Computed values

With DFT (LDA), we obtain for Nb₂MoS₂Se₄ (P3m1) (uniaxial ε_[112̄0] = +2.4%, ε⊥ = 0) a DOS within ~0.2 eV of EF of 0.627 states/eV per atom.

With DFT-PBEsol, we obtain for V₄CuAgGa₂ (Pm) a volume per atom of 13.7 Å³ per atom.

With MACE-MPA-0+D3(BJ) (machine-learned potential), we obtain for monoclinic SrAl₂O₄ ((100) biaxial strain, ε∥ = -1.5%, ε⊥ = 0) an E_strained − E_unstrained of 3.235 meV per atom and an average in-plane stress (tensile positive) of -2.561 GPa.

With MACE-MPA-0 (machine-learned potential), we obtain for Al₂PAs (Pmn2₁) a θD from the mean sound velocity of 416.2 K.

Calculations on SnGeSSe (Pm) (under +2.25% shear between [100] and [001]) with GLLB-SC yield a hole effective mass (harmonic mean over directions) of 0.833 m₀.

Calculations on CuC4N6 (P42/mnm) (on the lattice of MnC4N6) with PET-OMat-S+D3(BJ) (machine-learned potential) yield a Voigt–Reuss–Hill shear modulus of 8.91 GPa, a Hill-averaged Young's modulus of 22.31 GPa, an elastic constant C11 of 5.75 GPa, an elastic constant C12 of 4.56 GPa, an elastic constant C13 of 7.59 GPa and an elastic constant C33 of 172.2 GPa.

With SCAN+rVV10, we obtain for Zr2N2O (I4/mmm) (+3% biaxial strain in the (100) plane, other dimensions held) (remark: doubtful) an electron band mass of 0.40 m₀.

Calculations on SrPb2Sb2 (R-3m) with MACE-MPA-0 (machine-learned potential) (remark: without LO-TO splitting) yield a highest Γ-point phonon frequency of 128 cm^-1.

Calculations on Mg₃Cu₂Zn₂P₄ (P3̄m1) with PET-MAD-S 1.6 (machine-learned potential) yield a minimum optical phonon frequency ω_min at the Γ point (imaginary modes negative) of 46.09 cm^-1.

With DFT-PBEsol, we obtain for MnFe (P3̄m1) a DOS within ~0.2 eV of EF of 1.087 states/eV per atom.

With EAM (force field), we obtain for gamma-TiCu (P4/nmm) (+0.75% shear strain between [110] and [001]) an E_strained − E_unstrained of 0.164 meV per atom and a shearing stress (τ) of 0.546 GPa.

With PET-OMAD-S (machine-learned potential), we obtain for Cs₂PdTeO₆ (P3̄m1) a B0 of 32 GPa.

With DFT-PBEsol, we obtain for Ag₂ZnCl₄ (Aem2) an electron band mass of 0.35 m₀.

With DFT-r2SCAN, we obtain for HgZnSSe (R3m) a minimum optical phonon frequency ω_min at the Γ point (imaginary modes negative) of 29.18 cm^-1.

With DFT-PBEsol, we obtain for W₂Fe₆SiGe₃ (I4mm) (ε_biax = +2.4% in the (001) plane) a DOS within ~0.4 eV of EF of 0.708 states/eV per atom, an E_strained − E_unstrained of 16.92 meV per atom and an average in-plane stress (tensile positive) of 9.188 GPa.

Calculations on Sc₄Pd₄SnPb (P4/mnc) with DFT-r2SCAN yield a ρ_calc of 8.018 g cm⁻³, a mean nearest-neighbor separation of 2.805 Å, an a-axis length of 7.622 Å and a lattice parameter c of 6.640 Å.

Calculations on RuPt₂Al₄ (C2/m) with MS0 yield a DOS within ~0.2 eV of EF of 0.347 states/eV per atom, a spin polarization P close to the Fermi level of -9.98 % and a maximum atom-resolved spin moment of 0.342 μB.

With DFT-HSE06, we obtain for IrCu₂Al₃ (P3̄m1) (remark: doubtful: it includes the strain energy of another functional's geometry) a ΔEf of -0.57 eV/atom.

With vdW-DF-cx, we obtain for MoSn₂S₅Se (Cm) (remark: doubtful: it includes the strain energy of another functional's geometry) a ΔEf of -0.55 eV/atom.

Calculations on Cr₂B₃ (Cmcm) with DFT-HSE06 yield a ΔEf of -0.02 eV/atom.

With DFT-PBEsol, we obtain for KSnBi (P6₃mc) (remark: without LO-TO splitting) a highest Γ-point phonon frequency of 150 cm^-1.

With DFT-PBEsol, we obtain for InAl₅N₆ (P3m1) a calculated bandgap of 1.43 eV.

Calculations on SrLuF₅ (C2/c) with LDA (VWN) yield a calculated direct band gap of 6.590 eV.

Calculations on V2Ni7 (C2/m) with DFT-PBEsol (remark: doubtful: it relaxed to a cell whose proportions differ from the given one's by over 8%) yield a spectral reflectance at 589 nm of 68.11 %, an optical constant n at 589 nm of 3.326, an extinction coefficient at 589 nm of 4.796, an optical constant n at 193 nm of 1.146 and an extinction coefficient at 193 nm of 1.982.